DFT results

Compound, Space group, Theory, Remark, Density of states within about 0.2 eV of the Fermi energy [states/eV per atom]
trigonal Si5C3Ge2, P3m1, RPBE, -, 0.212
hexagonal Zr3WN4, P-6m2, DFT (PBE), -, 0.416
Mg2In3As3, P4mm, r²SCAN+rVV10, doubtful, 0.321
rhombohedral InB4Sb5, R3m, r²SCAN+rVV10, doubtful, 0.228